Simulation summary

With r2SCAN+rVV10, we obtain for the band of the Si-O stretch of OH bonded to Si (mixed with the bend of OH bonded to Si; motion of the slab's own bonds; 5 modes per cell) at the reacting site before the step O-SiMe3* + HfCl4 → O-HfCl3* + SiMe3Cl (earlier: SiMe3(NMe2) binds at O-H and loses NMe2 as HNMe2) on α-cristobalite SiO2(101) with 4.9 single silanols per nm² (1.6 nm² cell) an average length of the stretching bonds of 1.629 angstrom, an interatomic force constant along the bond axis, from the Cartesian Hessian of 26.4 eV/Å² and an assigned motion's contribution to the vibrational band of 52 %.